Crystal; Symmetry; Method; Result
Na3OsO4; P2/c; r2SCAN shifted to the HSE06 gap; "n∞ 2.06; ε_inf 4.26; refractive index at a wavelength of 589 nm 2.22; long-wavelength birefringence 0.211; Δn(589 nm) 0.335; Abbe number Vd 5.6"
α-lithium nitridovanadate; -; r2SCAN shifted to the HSE06 gap; "n∞ 2.19; ε_inf 4.82; refractive index at a wavelength of 589 nm 2.29; long-wavelength birefringence 0.043; Δn(589 nm) 0.051; Abbe number Vd 18"
triclinic C12H8Cl2N2O5; P-1, No. 2; r2SCAN+rVV10 shifted to the HSE06 gap; "n∞ 1.83; ε_inf 3.36; refractive index at a wavelength of 589 nm 1.90; long-wavelength birefringence 0.479; Δn(589 nm) 0.546; energy at which direct absorption first reaches 1 per micrometre 3.40 eV"
monoclinic Cs2TlInI4; P2/m, No. 10; r2SCAN+rVV10 shifted to the HSE06 gap; "n∞ 2.01; ε_inf 4.03; refractive index at a wavelength of 589 nm 2.10; long-wavelength birefringence 0.031; Δn(589 nm) 0.039; Abbe number Vd 14"
rhombohedral ordered Hf0.75Zr0.25Se2; R-3m, No. 166; r2SCAN+rVV10 shifted to the HSE06 gap; "n∞ 3.09; ε_inf 9.52; refractive index at a wavelength of 589 nm 4.28; long-wavelength birefringence 0.578; Δn(589 nm) 1.523; energy at which direct absorption first reaches 1 per micrometre 1.97 eV"
monoclinic Na2CrBr4; C2/m, No. 12; r2SCAN+U+rVV10 shifted to the HSE06 gap; "n∞ 1.73; ε_inf 3.01; refractive index at a wavelength of 589 nm 1.77; long-wavelength birefringence 0.063; Δn(589 nm) 0.070; Abbe number Vd 29"
triclinic RaPuO4(OH)·H2O; P-1, No. 2; r2SCAN shifted to the HSE06 gap; "n∞ 1.89; ε_inf 3.59; refractive index at a wavelength of 589 nm 1.95; long-wavelength birefringence 0.242; Δn(589 nm) 0.264; Abbe number Vd 22"
monoclinic ordered AgAlTe0.5Se1.5; C2, No. 5; r2SCAN+rVV10 shifted to the HSE06 gap; "n∞ 2.52; ε_inf 6.35; refractive index at a wavelength of 589 nm 2.73; long-wavelength birefringence 0.067; Δn(589 nm) 0.064; energy at which direct absorption first reaches 1 per micrometre 2.37 eV"
La2AtBr5; Pm; r2SCAN+rVV10 shifted to the HSE06 gap; "n∞ 2.11; ε_inf 4.47; refractive index at a wavelength of 589 nm 2.19; long-wavelength birefringence 0.067; Δn(589 nm) 0.079; Abbe number Vd 20"
monoclinic LiFeGe2O6; C2/c, No. 15; r2SCAN+U shifted to the HSE06 gap; "n∞ 1.88; ε_inf 3.52; refractive index at a wavelength of 589 nm 1.92; long-wavelength birefringence 0.021; Δn(589 nm) 0.025; Abbe number Vd 28"
monoclinic Ba2MgB2S6; C2/m, No. 12; r2SCAN shifted to the HSE06 gap; "n∞ 2.19; ε_inf 4.79; refractive index at a wavelength of 589 nm 2.28; long-wavelength birefringence 0.305; Δn(589 nm) 0.366; Abbe number Vd 17"
tetragonal Tl2MnGeSe4; I-42m, No. 121; r2SCAN+rVV10 shifted to the HSE06 gap; "n∞ 2.98; ε_inf 8.86; refractive index at a wavelength of 589 nm 3.51; long-wavelength birefringence 0.174; Δn(589 nm) 0.238; energy at which direct absorption first reaches 1 per micrometre 1.69 eV"